According to DFT-PBE, the (110) surface of HfNbC2 (space group P4/mmm) (6.9 Å film) has a surface formation energy of 1.47 J/m^2.
At the DFT-PBE level, a (010)-oriented ordered Sn0.5Ge0.5O2 surface (space group Cmmm, no. 65) (6.6 Å thick film) (remark: doubtful: it includes the strain energy of another functional's geometry) shows a surface formation energy of 0.76 J/m^2.
At the PBE+D4 level, the (11-20) surface of InAlN2 (space group P3m1) (6.6 Å film) (remark: doubtful: it includes the strain energy of another functional's geometry) shows a surface formation energy of 1.67 J/m^2.
At the DFT-PBEsol level, a (001)-oriented theta-CuGa2 surface (17.3 Å thick film) shows a surface formation energy of 1.07 J/m^2.
At the DFT (LDA) level, the (110) surface of KHg2 (space group Imma) (6.5 Å film) (remark: doubtful: it includes the strain energy of another functional's geometry) shows a surface formation energy of 0.43 J/m^2.
At the MEAM (force field) level, a (10-11)-oriented hcp Rh surface (4.2 Å thick film) shows a surface formation energy of 2.75 J/m^2.
According to DFT-PBE, a (001)-oriented orthorhombic CrB surface (7.3 Å thick film) (remark: doubtful) has a surface formation energy of 3.98 J/m^2.
According to PET-OMat-S (machine-learned potential), a (100)-oriented Mn1 Si1 Y1 surface (space group P4/nmm, no. 129) (5.8 Å thick film) has a surface formation energy of 1.47 J/m^2.
According to DFT-PBEsol, the (010) surface of GaAlAs2 (space group Cm) (10.0 Å film) has a surface formation energy of 0.67 J/m^2.
At the MACE-MPA-0 (machine-learned potential) level, a (110)-oriented D03-ordered Fe3Al surface (4.0 Å thick film) shows a surface formation energy of 1.97 J/m^2.
According to RPBE+D3, a (0001)-oriented beta-Si3N4 surface (space group P63/m, no. 176) (4.3 Å thick film) (remark: doubtful: it includes the strain energy of another functional's geometry) has a surface formation energy of 2.99 J/m^2. When Si3N4 (phase not stated) is measured, the mean surface energy is 1.8 J/m² (clean powder surface).
According to revPBE, a (001)-oriented Re1 W2 surface (space group Fmmm, no. 69) (19.8 Å thick film) (remark: doubtful: it includes the strain energy of another functional's geometry) has a surface formation energy of 3.27 J/m^2.
According to DFT (LDA), a (11-20)-oriented Co1 O1 Pd1 Se1 surface (space group R3m, no. 160) (7.9 Å thick film) (remark: doubtful: it includes the strain energy of another functional's geometry) has a surface formation energy of 0.72 J/m^2.
At the DFT-PBEsol level, a (100)-oriented N2 Ta1 W1 surface (space group Imm2, no. 44) (5.8 Å thick film) (remark: doubtful: it includes the strain energy of another functional's geometry) shows a surface formation energy of 2.69 J/m^2.
At the PET-MAD-S 1.6 (machine-learned potential) level, a (010)-oriented Nb1 W1 surface (space group Cmmm, no. 65) (4.6 Å thick film) shows a surface formation energy of 2.84 J/m^2.
According to DFT-PBE, a (11-20)-oriented Mo1 N2 V1 surface (space group P63/mmc, no. 194) (4.2 Å thick film) (remark: doubtful: it includes the strain energy of another functional's geometry) has a surface formation energy of 2.68 J/m^2.
At the DFT-PBEsol level, a (110)-oriented B1 PbTe surface (6.8 Å thick film) shows a surface formation energy of 0.51 J/m^2.
According to DFT-PBEsol, a (110)-oriented Ir2 Mg1 Si1 surface (space group Fm-3m, no. 225) (4.2 Å thick film) has a surface formation energy of 1.61 J/m^2.
At the DFT-PBE level, a (100)-oriented Cu1 Ti1 surface (space group Pnma, no. 62) (10.4 Å thick film) shows a surface formation energy of 1.71 J/m^2.
At the rev-vdW-DF2 level, the (110) surface of ZnSnSb2 (space group I-42d) (8.9 Å film) (remark: doubtful: it includes the strain energy of another functional's geometry) shows a surface formation energy of 0.54 J/m^2.
According to PBEsol+D3(BJ), a (110)-oriented Br1 Ca1 P1 Sr1 surface (space group P4/mmm, no. 123) (9.2 Å thick film) (remark: doubtful: it includes the strain energy of another functional's geometry) has a surface formation energy of 0.58 J/m^2.
According to optB88-vdW, a (110)-oriented Ag1 Ni2 Sn1 surface (space group Fm-3m, no. 225) (8.6 Å thick film) (remark: doubtful: it includes the strain energy of another functional's geometry) has a surface formation energy of 1.21 J/m^2.
At the PW91 level, a (010)-oriented ordered In0.5Ga0.5N surface (space group Pmc21, no. 26) (17.5 Å thick film) (remark: doubtful: it includes the strain energy of another functional's geometry) shows a surface formation energy of 1.48 J/m^2.
According to DFT-PBEsol, a (010)-oriented B1 Ga1 Mn2 surface (space group Pmn21, no. 31) (19.4 Å thick film) has a surface formation energy of 1.75 J/m^2.